DFT results

Within PET-OMat-S+D3(BJ) (machine-learned potential), Al2GaN3 in Immm, orthorhombic is found to have a volume of 8.6 Å³ per atom.
CsSnP in P4/nmm, tetragonal was studied in PBEsol, where its bulk modulus equals 12 GPa.